{"compound": "amorphous gallium zinc oxide with an atomic Ga:Zn ratio of 1:2", "system": "O atom (bonded to 4 Zn; 3.63 Å from the defect) at an O vacancy holding two H (charge +2; as one H on metal and a hydroxyl; the missing O was bonded to 4 Zn; nearest metals Zn at 1.8 Å, Zn at 1.9 Å, Zn at 2.1 Å, Zn at 2.4 Å and Zn at 3.4 Å)", "method": "LAK on r2SCAN geometries", "remark": "such values missed their lab check; a learned potential made the glass", "C_Q (e²qQ/h) of ¹⁷O [MHz]": 2.02}
{"compound": "amorphous In-Ga oxide (In:Ga = 1:2)", "system": "O atom (bonded to 3 Ga; 2.56 Å from the defect) at an O vacancy (charge +2; the missing O was bonded to 2 In and 1 Ga; nearest metals Ga at 2.0 Å, In at 2.1 Å, In at 2.5 Å, In at 3.0 Å and In at 3.2 Å)", "method": "r2SCAN", "remark": "such values missed their lab check; a learned potential made the glass", "C_Q (e²qQ/h) of ¹⁷O [MHz]": 5.19, "asymmetry ηQ of the quadrupole coupling tensor": 0.46}
{"compound": "amorphous oxide with a metal composition of In:Ga:Zn = 3:2:1", "system": "O atom (neighbours Ga at 1.85 Å (which has 4 O), Zn at 1.95 Å (4 O), In at 2.14 Å (6 O); 2.57 Å from the defect) at interstitial H (charge -1; as H on metal; nearest metals In at 1.8 Å, Ga at 2.0 Å, Zn at 2.0 Å, Ga at 2.8 Å and Ga at 3.1 Å)", "method": "r2SCAN", "remark": "such values missed their lab check; a learned potential made the glass; usually not the lowest form at this charge", "C_Q (e²qQ/h) of ¹⁷O [MHz]": 4.95, "asymmetry ηQ of the quadrupole coupling tensor": 0.21}
{"compound": "amorphous oxide with a metal composition of In:Ga:Zn = 5:1:6", "system": "O atom (bonded to 2 In and 2 Zn; 2.89 Å from the defect) at interstitial H (charge +1; as a hydroxyl; nearest metals Zn at 2.4 Å, Zn at 2.4 Å, In at 2.6 Å, Ga at 2.7 Å and In at 2.9 Å)", "method": "LAK on r2SCAN geometries", "remark": "such values missed their lab check; a learned potential made the glass", "C_Q (e²qQ/h) of ¹⁷O [MHz]": 2.97}